Simulation summary

Q: What does r²SCAN give for ordered Sr0.5Ca0.5TiO3 (Cmcm)?
A: The second-order elastic constant C11 is 326 GPa, the second-order elastic constant C12 is 117 GPa, the second-order elastic constant C13 is 96.9 GPa, the second-order elastic constant C22 is 329 GPa, the second-order elastic constant C23 is 148 GPa and the second-order elastic constant C33 is 325 GPa.

Q: What does r2SCAN+U give for CoFeAlO4 (P4122)?
A: The depth of the opposite-spin VBM below the overall VBM is 0.65 eV and the width of the fully spin-polarized energy window above the CBM is 1.69 eV.